DFT results

MnRhSn in P63/mmc by r2SCAN meta-GGA => Bader partial charge averaged over Mn sites 0.72 e, Bader partial charge averaged over Rh sites -1.01 e, Bader partial charge averaged over Sn sites 0.30 e
BaMg3Ga2 in Immm, No. 71 by r2SCAN meta-GGA => volume per atom 24.6 A^3/atom
Cu5O4(PO4)2 in P-1, No. 2 by r2SCAN meta-GGA => E above hull 92 meV atom⁻¹, cohesive energy per atom 4.39 eV atom⁻¹, mass density 4.60 g/cm3
RbCuMnCl5 in C2/c by r²SCAN+U+rVV10 shifted to the HSE06 gap => long-wavelength refractive index 2.17, electronic dielectric constant 4.72, index of refraction n for 589 nm light 1.64, long-wavelength refractive-index anisotropy 0.452, Δn at 589 nm 1.274, optical absorption edge at 1 μm⁻¹ (direct transitions only) 1.32 eV